With PBE0-1/3, we obtain for Al7P4As3 (space group R3m, #160) a calculated min. direct gap of 4.159 eV.
With mBJ, we obtain for RaAgSF (space group P4/nmm, #129) (+3% uniaxial strain along [001], other dimensions held) a calculated min. direct gap of 2.405 eV.
With DFT-HSE06, we obtain for InGa3Al2N6 (space group C222, #21) a calculated min. direct gap of 3.020 eV.
With DD-r²SCANH, we obtain for CsUO3Br (space group P21/m) a calculated min. direct gap of 4.995 eV.